Simulation summary

HSE06 gives Ba2PbWO6 in C2/m a calculated band gap of 2.98 eV.

r²SCAN gives VCo3B2 in P6/mmm, No. 191 a calculated band gap of 0.00 eV.

HSE06 predicts that ScCrC2 in P4/nmm has a calculated band gap of 0.00 eV.

HSE06 gives Zn4Cd6SeSTe8 in P1, No. 1 (+1% (001) biaxial strain) a calculated band gap of 1.64 eV.

HSE06 gives LuIn3 in Pm-3m, No. 221 (at the lattice parameters of NpIn3) a calculated band gap of 0.00 eV. As measured, unstrained LuIn3 (AuCu3 type, Pm-3m) has a band gap of 0 eV (a metal, no gap).

r²SCAN-L predicts that HfVMo2N4 in P3m1, No. 156 (-1% (0001) biaxial strain) has a calculated band gap of 0.00 eV.

HSE06 predicts that Cu12In3Sn in P4/mmm, No. 123 has a calculated band gap of 0.00 eV.

HSE06 predicts that high quartz (SiO2) (-1.2% uniaxial strain parallel to [0001]) has a calculated band gap of 7.51 eV. Measurements on unstrained SiO2 (phase not stated) find a band gap of 9.0 eV (indirect).

vdW-DF-cx gives MoWIr2Co4 in Amm2, No. 38 a calculated band gap of 0.00 eV.

HSE12 gives MgCdZnTe3 in P6_3mc, No. 186 a calculated band gap of 2.17 eV.

rev-vdW-DF2 predicts that GeCl2Br2 in C2/c (at 4.5 GPa) has a calculated band gap of 2.63 eV.

HSE06 gives Zr2NbSb in P4/mmm, No. 123 a calculated band gap of 0.00 eV.

HSE06+D3(BJ) gives Zr4SeS5Te2 in P1, No. 1 a calculated band gap of 0.42 eV.

HSE06 predicts that MgLi4P2 in P42/mnm has a calculated band gap of 0.79 eV.

PBEsol+DMFT gives NbO in Pm-3m (+1.5% uniaxial strain along [111]) a calculated band gap of 0.00 eV. Measurements on unstrained NbO (NaCl type, Pm-3m) find a band gap of 0 eV (a metal, no gap).

HSE06 predicts that Nb2Pd3Ag in P4mm, No. 99 (at the lattice parameters of Hf2Pd3Ag) has a calculated band gap of 0.00 eV.